First-principles data

We ran rev-vdW-DF2 on an ordered monolayer of the amine C4H11N (R-NH2 → RNH2*, R = butyl) on bare rutile TiO2(110) (3.49 molecules per nm², 2 per cell) (remark: this kind of calculation missed its lab check; sensitive to the slab's thickness; such tilts were far too large) and found that its average cant angle of the tails, measured from the surface normal is 63 deg. When the band of the rock of CH3 bonded to N (mixed with the antisymmetric deformation of CH3 bonded to N; the 2nd highest in wavenumber of 4 such; one mode per cell) at the reacting site after the step O-SiMe3* + SiH(NMe2)3 → O-SiH(NMe2)2* + SiMe3(NMe2) (earlier: SiMe3(NMe2) binds at O-H and loses NMe2 as HNMe2) on (101)-oriented alpha-cristobalite SiO2 with 4.9 Q3 Si-OH surface sites per nm² (A_cell = 1.6 nm²) is calculated with DFT (PBEsol) (remark: such values missed their lab check in r2SCAN+rVV10; the product may have lower forms), the harm. freq. is 1237 cm-1.